Simulation summary

1. the gas-phase dissociative ionization e⁻ + BMe2(OH2) → BMe2⁺ + H2O + 2 e⁻: ωB97M-V//ωB97X-D3(BJ) (remark: not checked against measurements) thermochemical threshold energy at 0 K 6.06 eV
2. the aqueous oxidation of the Ge-H bond of GeH(GeH3)2-H (a cluster model of germanium) by H2O2, no further explicit waters, etchant at 1 mol/L, one-step oxidation: r2SCAN-D4/SMD//B3LYP-D4 (remark: this method missed its lab check) Gibbs energy of the reactant complex relative to the separated reactants (25 °C) 23.4 kJ/mol, Gibbs energy of the product complex relative to the separated reactants (25 °C) -338.8 kJ/mol